First-principles data

We ran r2SCAN+U on the cerium thorium oxide Ce3Th3O11 (Pm) and found that its states at the Fermi level is 0.59 per eV per atom.
We ran r2SCAN+rVV10 on the gold sulfide Au2S (P4/nmm) and found that its states at the Fermi level is 0.006 per eV per atom.
We ran r2SCAN on the Ti-Au-Al compound TiAu3Al (Pm-3m) and found that its states at the Fermi level is 0.59 per eV per atom.
When the Rh-Pt-Ga compound Rh5Pt4Ga4 (I4/m) is calculated with r2SCAN, the states at the Fermi level is 0.82 per eV per atom.